First-principles data

Task: estimate the r2SCAN result for AgAuNi2Sb4 (P2/m, monoclinic).
Answer: V/N 20.5 Å³ per atom